ωB97M(2)//PBE0-D3(BJ) gives the gas-phase reaction BCl2(NHiPr) → BCl2 + NHiPr (remark: not checked against measurements) a bond strength as the dissociation enthalpy at T = 298 K of 558.3 kJ mol⁻¹. CCSD(T)//PBE0-D3(BJ) predicts that the gas-phase reaction ZrCl4(SMe2) → ZrCl4 + Me2S (remark: not checked against measurements) has a bond strength as the dissociation enthalpy at T = 298 K of 74.1 kJ mol⁻¹. CCSD(T)//PBE0-D3(BJ) gives the gas-phase reaction In(SiMe3)Cl2 → InCl2 + SiMe3 (remark: not checked against measurements) a bond strength as the dissociation enthalpy at T = 298 K of 276.2 kJ mol⁻¹. PBE0-D3(BJ) predicts that the gas-phase reaction As(NMe2)2 → As(NMe2) + NMe2 (remark: not checked against measurements; a ground state's spin is unsure) has a bond strength as the dissociation enthalpy at T = 298 K of 228.1 kJ mol⁻¹ and an entropy of reaction at 298 K and 1 bar of 168 J/(mol K). PBE0-D3(BJ) gives the gas-phase reaction Mg(EtCp)2 → Mg(EtCp) + EtCp (remark: not checked against measurements) a bond strength as the dissociation enthalpy at T = 298 K of 320.1 kJ mol⁻¹ and an entropy of reaction at 298 K and 1 bar of 205 J/(mol K). PBE0-D3(BJ) predicts that the gas-phase reaction SbCl2(NEt2) → SbCl2 + NEt2 (remark: not checked against measurements) has a bond strength as the dissociation enthalpy at T = 298 K of 221.9 kJ mol⁻¹ and an entropy of reaction at 298 K and 1 bar of 180 J/(mol K). ωB97M-V//PBE0-D3(BJ) gives the gas-phase reaction B(tBu)Cl2 → BCl2 + tBu (remark: not checked against measurements) a bond strength as the dissociation enthalpy at T = 298 K of 410.1 kJ mol⁻¹, a Gibbs free energy change of the reaction at 298 K and 1 bar of 353 kJ mol⁻¹, a Gibbs free energy change of the reaction at 500 K and 1 bar of 313 kJ mol⁻¹ and a Gibbs free energy change of the reaction at 700 K and 1 bar of 275 kJ mol⁻¹. ωB97M-V//PBE0-D3(BJ) in PySCF gives the gas-phase reaction Ru(EtCp)Et(CO)2 → RuEt(CO)2 + EtCp (remark: not checked against measurements; unsure, as CCSD(T) disagrees) a bond strength as the dissociation enthalpy at T = 298 K of 368.6 kJ mol⁻¹. ωB97M-V//PBE0-D3(BJ) gives the gas-phase reaction PbI2 → PbI + I (remark: spin-orbit coupling is treated only roughly) a bond strength as the dissociation enthalpy at T = 298 K of 200.6 kJ mol⁻¹, a Gibbs free energy change of the reaction at 298 K and 1 bar of 167 kJ mol⁻¹, a Gibbs free energy change of the reaction at 500 K and 1 bar of 143 kJ mol⁻¹ and a Gibbs free energy change of the reaction at 700 K and 1 bar of 119 kJ mol⁻¹. ωB97M-V//PBE0-D3(BJ) gives the gas-phase reaction Mg(acac)2(NCMe) → Mg(acac)2 + MeCN (NCMe: acetonitrile, acac: acetylacetonato) (remark: not checked against measurements) a bond strength as the dissociation enthalpy at T = 298 K of 27.4 kJ mol⁻¹, a Gibbs free energy change of the reaction at 298 K and 1 bar of -6 kJ mol⁻¹, a Gibbs free energy change of the reaction at 500 K and 1 bar of -32 kJ mol⁻¹ and a Gibbs free energy change of the reaction at 700 K and 1 bar of -58 kJ mol⁻¹. ωB97M(2)//PBE0-D3(BJ) gives the gas-phase reaction SiH3(OtBu) → SiH3 + OtBu (remark: not checked against measurements) a bond strength as the dissociation enthalpy at T = 298 K of 466.6 kJ mol⁻¹. r2SCAN-D4//PBE0-D3(BJ) gives the gas-phase reaction W(C2H4)(CO)5 → W(CO)5 + C2H4 (remark: this method missed its lab check) a bond strength as the dissociation enthalpy at T = 298 K of 138.6 kJ mol⁻¹. r2SCAN-D4//PBE0-D3(BJ) predicts that the gas-phase reaction B(CH2tBu)Cl2 → BCl2 + CH2tBu (remark: not checked against measurements) has a bond strength as the dissociation enthalpy at T = 298 K of 391.6 kJ mol⁻¹. ωB97M-V//PBE0-D3(BJ) gives the gas-phase reaction GeCl2(C2H4) → GeCl2 + C2H4 (remark: not checked against measurements; a ligand is only loosely held) a bond strength as the dissociation enthalpy at T = 298 K of 23.4 kJ mol⁻¹, a Gibbs free energy change of the reaction at 298 K and 1 bar of -14 kJ mol⁻¹, a Gibbs free energy change of the reaction at 500 K and 1 bar of -40 kJ mol⁻¹ and a Gibbs free energy change of the reaction at 700 K and 1 bar of -66 kJ mol⁻¹. PBE0-D3(BJ) predicts that the gas-phase reaction Be(NEtMe)2 → Be(NEtMe) + NEtMe (remark: not checked against measurements) has a bond strength as the dissociation enthalpy at T = 298 K of 410.7 kJ mol⁻¹ and an entropy of reaction at 298 K and 1 bar of 193 J/(mol K). PBE0-D3(BJ) gives the gas-phase reaction GeCl3(OMe) → GeCl3 + OMe (remark: not checked against measurements) a bond strength as the dissociation enthalpy at T = 298 K of 331.2 kJ mol⁻¹ and an entropy of reaction at 298 K and 1 bar of 170 J/(mol K). CCSD(T)//PBE0-D3(BJ) gives the gas-phase reaction TiCl3(dmae) → TiCl3 + dmae (dmae: 2-dimethylaminoethoxo) (remark: not checked against measurements) a bond strength as the dissociation enthalpy at T = 298 K of 459.7 kJ mol⁻¹. r2SCAN-D4//PBE0-D3(BJ) predicts that the gas-phase reaction SiBr(NMe2)3 → SiBr(NMe2)2 + NMe2 (remark: not checked against measurements) has a bond strength as the dissociation enthalpy at T = 298 K of 364.7 kJ mol⁻¹. ωB97M(2)//PBE0-D3(BJ) predicts that the gas-phase reaction HfCl3(NCO) → HfCl3 + NCO (remark: not checked against measurements) has a bond strength as the dissociation enthalpy at T = 298 K of 522.0 kJ mol⁻¹. ωB97M(2)//PBE0-D3(BJ) predicts that the gas-phase reaction TaCl4(NHiPr) → TaCl4 + NHiPr (remark: not checked against measurements) has a bond strength as the dissociation enthalpy at T = 298 K of 349.6 kJ mol⁻¹. ωB97M(2)//PBE0-D3(BJ) gives the gas-phase reaction ZrF2(OH)2 → ZrF(OH)2 + F (remark: not checked against measurements) a bond strength as the dissociation enthalpy at T = 298 K of 645.0 kJ mol⁻¹. ωB97M(2)//PBE0-D3(BJ) gives the gas-phase reaction WCl2(OiPr)4 → WCl(OiPr)4 + Cl a bond strength as the dissociation enthalpy at T = 298 K of 334.7 kJ mol⁻¹. ωB97M-V//PBE0-D3(BJ) predicts that the gas-phase reaction MoCl3 → MoCl2 + Cl has a bond strength as the dissociation enthalpy at T = 298 K of 383.2 kJ mol⁻¹, a Gibbs free energy change of the reaction at 298 K and 1 bar of 343 kJ mol⁻¹, a Gibbs free energy change of the reaction at 500 K and 1 bar of 315 kJ mol⁻¹ and a Gibbs free energy change of the reaction at 700 K and 1 bar of 287 kJ mol⁻¹. r2SCAN-D4//PBE0-D3(BJ) predicts that the gas-phase reaction GeMe2(NH2)2 → GeMe2(NH2) + NH2 (remark: not checked against measurements) has a bond strength as the dissociation enthalpy at T = 298 K of 339.5 kJ mol⁻¹. PBE0-D3(BJ) predicts that the gas-phase reaction In(NMe2) → In + NMe2 (remark: not checked against measurements; spin-orbit coupling is treated only roughly) has a bond strength as the dissociation enthalpy at T = 298 K of 230.6 kJ mol⁻¹ and an entropy of reaction at 298 K and 1 bar of 128 J/(mol K). ωB97M(2)//PBE0-D3(BJ) predicts that the gas-phase reaction GaMe2(Me-amd) → GaMe(Me-amd) + Me (Me-amd: N,N'-dimethylacetamidinato) (remark: not checked against measurements) has a bond strength as the dissociation enthalpy at T = 298 K of 328.9 kJ mol⁻¹. ωB97M(2)//PBE0-D3(BJ) gives the gas-phase reaction Sc(SiH3)Cl2 → ScCl2 + SiH3 (remark: not checked against measurements) a bond strength as the dissociation enthalpy at T = 298 K of 225.5 kJ mol⁻¹. ωB97M(2)//PBE0-D3(BJ) predicts that the gas-phase reaction MgCp(nPr) → MgCp + nPr (remark: not checked against measurements) has a bond strength as the dissociation enthalpy at T = 298 K of 242.2 kJ mol⁻¹. CCSD(T)//PBE0-D3(BJ) predicts that the gas-phase reaction BCl2(OEt) → BCl(OEt) + Cl (remark: not checked against measurements) has a bond strength as the dissociation enthalpy at T = 298 K of 496.3 kJ mol⁻¹. PBE0-D3(BJ) gives the gas-phase reaction W(C2H4)(CO)5 → W(C2H4)(CO)4 + CO (remark: this method missed its lab check) a bond strength as the dissociation enthalpy at T = 298 K of 162.8 kJ mol⁻¹ and an entropy of reaction at 298 K and 1 bar of 156 J/(mol K). r2SCAN-D4//PBE0-D3(BJ) gives the gas-phase reaction GaCl2(OH) → GaCl(OH) + Cl (remark: not checked against measurements) a bond strength as the dissociation enthalpy at T = 298 K of 402.5 kJ mol⁻¹. PBE0-D3(BJ) predicts that the gas-phase reaction BMe(NH2)2 → BMe(NH2) + NH2 (remark: not checked against measurements) has a bond strength as the dissociation enthalpy at T = 298 K of 518.6 kJ mol⁻¹ and an entropy of reaction at 298 K and 1 bar of 169 J/(mol K).